{"compound": "Zr2TiSnO8", "space_group": "C222", "method": "v2-sregTM", "theoretical electronic band gap [eV]": 3.47}
{"compound": "La2MnIr3Si4", "space_group": "C222", "system": "Al-on-Si substitution (site 3 of 3), 1 out of 12", "method": "PBEsol+DMFT", "maximum long-time d-shell magnetic moment in the paramagnetic phase [μ_B]": 2.726, "maximum equal-time d-shell moment [μ_B]": 3.081}
{"compound": "NiZnGeO4", "space_group": "Cmcm", "method": "r²SCAN", "remark": "not the ground state", "formation energy per atom [eV atom⁻¹]": -1.56}
{"compound": "Cd6S2Se3Te", "space_group": "Cm", "system": "As-on-Se substitution (site 2 of 3), 1 out of 9", "method": "HSE", "remark": "doubtful: it includes the strain energy of another functional's geometry", "substitution energy [eV]": 2.42}
{"compound": "Rh3NiGa2(110) slab", "space_group": "P4/mmm", "system": "6.3 Å thick", "method": "HSE", "theoretical electronic band gap [eV]": 0.00}
{"compound": "2H-NbTe2", "system": "nanosheet, 2-layer", "method": "r2SCAN+D3(BJ)", "electron work function [eV]": 5.23}
{"compound": "Th2S2SeH2", "system": "nanosheet", "method": "HISS", "ionization potential [eV]": 8.26}
{"compound": "CuPtF6(10-10) slab", "space_group": "R-3", "system": "5.8 Å thick", "method": "r²SCAN", "electron affinity (EA) [eV]": 8.73}
{"compound": "MgNiAu6", "space_group": "P4/mmm", "system": "Al-on-Mg substitution, 1 out of 4", "method": "r2SCAN+SOC", "density of states within about 0.4 eV of the Fermi energy [states/eV per atom]": 0.460}
{"compound": "K2Ti2O5", "space_group": "C2/m", "method": "r²SCAN", "theoretical lowest direct bandgap [eV]": 3.814}
{"compound": "LaYAl2", "space_group": "P4/mmm", "system": "(110) surface, 10.3 Å film", "method": "r²SCAN", "surface energy [J/m²]": 1.01}
{"compound": "Mg3IrGa3Ge2", "space_group": "P31m", "method": "r²SCAN", "density of states within about 0.4 eV of the Fermi energy [states/eV per atom]": 0.329}
{"compound": "Zr3Co2Zn", "space_group": "P4/mmm", "system": "neutral Co on the Zr site (next to 8 Co and 6 Zr), 24-site supercell", "method": "HISS", "remark": "doubtful: the cells may be in different spin or electronic states, so their differences needn't come from the stated change", "density of states within about 0.4 eV of the Fermi energy [states/eV per atom]": 0.416, "total spin moment m_s of the cell [μ_B]": 10.26}
{"compound": "Ta6Al7", "space_group": "R-3m", "system": "(10-11) surface, 4.4 Å film", "method": "r²SCAN", "density of states within about 0.2 eV of the Fermi energy [states/eV per atom]": 0.675}
{"compound": "TaNi2Al3(110) slab", "space_group": "P4/mmm", "system": "4.0 Å thick", "method": "HSE", "electron work function [eV]": 4.41}
{"compound": "Co2Hf3Si4", "space_group": "C2/m", "system": "neutral vacant Hf site (13-fold site), 27-site supercell", "method": "HSEsol", "density of states within about 0.4 eV of the Fermi energy [states/eV per atom]": 0.359}
{"compound": "Sr3CaY2O6", "space_group": "Cm", "method": "HSE", "theoretical electronic band gap [eV]": 0.00}
{"compound": "RuPt2NiAl4", "space_group": "I4/mmm", "system": "neutral Ru-on-Al antisite, 32-atom cell", "method": "HSE", "density of states within about 0.4 eV of the Fermi energy [states/eV per atom]": 0.236}
{"compound": "CoFCl", "system": "neutral vacant Co site in a sheet, 36-site supercell", "method": "TASK", "total spin moment m_s of the cell [μ_B]": 35, "maximum local spin moment [μ_B]": 2.822}
{"compound": "Ca3Cu2Al7", "space_group": "C2/m", "system": "(100) surface, 9.0 Å film", "method": "MACE-MPA-0 (machine-learned potential)", "surface energy [J/m²]": 0.89}
{"compound": "Sr2Sn", "space_group": "Pnma", "system": "(001) surface, 20.0 Å film", "method": "r2SCAN+D3(BJ)", "surface energy [J/m²]": 0.68}
{"compound": "CuHg2BSe4", "space_group": "I-4", "system": "Ga-on-B substitution, 1 out of 5", "method": "PET-MAD-S 1.6 (machine-learned potential)", "substitution energy [eV]": -1.44}
{"compound": "Mn3SnN", "space_group": "Pm-3m", "system": "S-on-N substitution, 1 out of 7", "method": "HSE12", "total spin moment m_s of the cell [μ_B]": 69.37, "maximum local spin moment [μ_B]": 3.191}
{"compound": "Sc2AuGa3", "space_group": "P3m1", "method": "HSE", "remark": "doubtful: it includes the strain energy of another functional's geometry", "formation energy per atom [eV atom⁻¹]": -0.74}